Q: What does PBEsol give for NbPSe (space group Immm) (+2% uniaxial strain along [010])?
A: The near-Fermi-level density of states (DOS, window half-width ≈ 0.2 eV) is 0.517 states/eV per atom, the strain energy per atom is 4.895 meV per atom and the uniaxial stress σ (positive in tension) is 4.163 GPa.

Task: estimate the PBEsol result for MoW (space group P3m1) (on the lattice of TiW).
Answer: near-Fermi-level density of states (DOS, window half-width ≈ 0.2 eV) 1.045 states/eV per atom

Q: What does PBEsol give for corundum-type titanium(III) oxide (space group R3̄c) (remark: doubtful)?
A: The near-Fermi-level density of states (DOS, window half-width ≈ 0.2 eV) is 0.410 states/eV per atom.

Task: estimate the PBE result for K₂AgF₄ (potassium tetrafluoroargentate(II)) (space group I4/mmm) (+1.5% biaxial strain in the (110) plane).
Answer: near-Fermi-level density of states (DOS, window half-width ≈ 0.2 eV) 0.359 states/eV per atom

Q: What does WC give for WTaP₂I₂ (space group P6̄m2)?
A: The near-Fermi-level density of states (DOS, window half-width ≈ 0.2 eV) is 0.811 states/eV per atom.

Q: What does optB86b-vdW give for Ni₃Sn₂Bi₂ (space group Cm) (+1% uniaxial strain along [100])?
A: The near-Fermi-level density of states (DOS, window half-width ≈ 0.2 eV) is 0.519 states/eV per atom.

Q: What does PBE give for In₃AlP₃As (space group Amm2)?
A: The near-Fermi-level density of states (DOS, window half-width ≈ 0.2 eV) is 0.495 states/eV per atom.

Task: estimate the LDA result for bcc tantalum.
Answer: near-Fermi-level density of states (DOS, window half-width ≈ 0.2 eV) 1.373 states/eV per atom and avg. Fermi velocity v_F 5.901 10⁵ m/s

Task: estimate the PBE result for SiC (silicon carbide) (space group P6₃/mmc).
Answer: near-Fermi-level density of states (DOS, window half-width ≈ 0.2 eV) 0.119 states/eV per atom and ΔE relative to P63mc 785.0 meV per atom

Q: What does PBEsol give for La2ScFeO6 (space group P4/mmm) (on the lattice of La2ScAlO6)?
A: The near-Fermi-level density of states (DOS, window half-width ≈ 0.2 eV) is 0.397 states/eV per atom.

Q: What does r2SCAN give for Sc₂ZnSi (space group P4/mmm) (at 3 GPa)?
A: The near-Fermi-level density of states (DOS, window half-width ≈ 0.2 eV) is 0.580 states/eV per atom and the avg. Fermi velocity v_F is 3.230 10⁵ m/s.

Task: estimate the r2SCAN result for Ba₂PbSnO₆ (space group P4/mmm) (-0.5% biaxial strain in the (001) plane) (remark: doubtful).
Answer: near-Fermi-level density of states (DOS, window half-width ≈ 0.2 eV) 0.020 states/eV per atom

Task: estimate the r2SCAN+SOC result for AgCuPdSn (space group R3m).
Answer: near-Fermi-level density of states (DOS, window half-width ≈ 0.2 eV) 0.317 states/eV per atom

Q: What does PBE give for cubic perovskite barium ruthenate (at 6 GPa)?
A: The near-Fermi-level density of states (DOS, window half-width ≈ 0.2 eV) is 0.630 states/eV per atom, the spin polarization near E_F is 0.91 % and the largest local spin magnetic moment μ_spin is 0.731 μ_B.

Q: What does PBEsol give for cubic zirconium dihydride?
A: The near-Fermi-level density of states (DOS, window half-width ≈ 0.2 eV) is 0.457 states/eV per atom and the avg. Fermi velocity v_F is 2.613 10⁵ m/s.

Q: What does revPBE+SOC give for Li₂AlPTe (space group P4/mmm) (on the lattice of Li2GaPTe)?
A: The near-Fermi-level density of states (DOS, window half-width ≈ 0.2 eV) is 0.216 states/eV per atom.